{"compound": "threefold-coordinated Si atom bonded to two Si and one O, close to the HfSiO4/Si(001) interface", "system": "0.6 Å into the Si from interface 2, the lower (001) face of Si against HfSiO4, total charge -1, reaction: Si-H + H in a bond of the channel → bare Si + H2", "method": "HSE06", "remark": "one path at one site in one model; the bonds that change differ from those named; this method missed its lab check", "energy of the initial state relative to the neutral dangling bond alone, H2 in the gas and an electron at the conduction edge of Si [eV]": -0.63, "energy of the transition state relative to the neutral dangling bond alone, H2 in the gas and an electron at the conduction edge of Si [eV]": 0.67, "energy of the final state relative to the neutral dangling bond alone, H2 in the gas and an electron at the conduction edge of Si [eV]": 0.20}
{"compound": "threefold-coordinated Si atom bonded to two Si and one O, close to the HfO2/Si(001) interface", "system": "0.6 Å into the Si from interface 2, the lower (001) face of Si against HfO2, total charge -1, reaction: Si-H + H in a bond of the channel → bare Si + H2", "method": "HSE06", "remark": "one path at one site in one model; the bonds that change differ from those named; an end point may not be fully relaxed; the reactants have a lower arrangement; this method missed its lab check", "energy of the initial state relative to the neutral dangling bond alone, H2 in the gas and an electron at the conduction edge of Si [eV]": -0.15}